Simulation summary

| crystal | symmetry | system | method | lowest Γ-point phonon frequency excluding acoustic modes (imaginary reported as negative) [cm^-1] |
|---|---|---|---|---|
| Al₂AsIn₂N₃ | Cmm2 | at 4.5 GPa | DFT (r2SCAN) | 91.87 |
| niobium gallium carbide MAX phase | - | +1.6% biaxial strain parallel to (101̄0) | CHGNet 0.3.0 (machine-learned potential) | 28.13 |
| MoCdInF6 | P312 | - | hybrid DFT (HSE06) | 49.82 |
| hexagonal yttrium disilicide | - | +0.8% [0001] uniaxial strain | DFT (PBEsol) | 132.9 |